BeZn3Te4 (P-4m2), -1.2% biaxial strain in the (100) plane by OFR2 → E_strained − E_unstrained 2.758 meV/atom, mean in-plane stress (negative in compression) -1.337 GPa
P₃SbSn₂Zn₂ (C2) by r2SCAN+SOC → enthalpy of formation -0.20 eV/atom
LaNbO₄ (I4₁/a), +1.6% biaxial strain in the (001) plane by r2SCAN+SOC → E_strained − E_unstrained 5.433 meV/atom, mean in-plane stress (negative in compression) 3.743 GPa
Zr6FeIn2 (P-62m) by SevenNet-l3i5 (machine-learned potential) → Hill shear modulus 26.69 GPa, E_VRH 73.81 GPa, elastic constant C11 141.8 GPa, elastic constant C12 90.75 GPa, elastic constant C13 86.95 GPa, elastic constant C33 130.4 GPa